Task: estimate the PET-OMAD-S (machine-learned potential) result for ordered Sr0.5Ca0.5CuO2 [I4/mmm].
Answer: elastic Debye temperature 509.7 K

Task: estimate the DFT (PBEsol) result for the (100) facet of Be2 N2 Sr1 [I4/mcm] (slab thickness = 11.2 Å).
Answer: theoretical band gap 1.77 eV